Simulation summary

hybrid DFT (HSE06) predicts that an added Y atom (bonded to 7 O at 2.06 to 2.74 Å; 1.0 Å into the monoclinic HfO2 from the interface) at Y on Hf's site (charge +1; 1.0 Å into the monoclinic HfO2 from the interface) in a stack of monoclinic HfO2(001) on amorphous SiO2 (remark: one small model of the interface) has a q_IAO(Y) in the ground state of 1.31 e.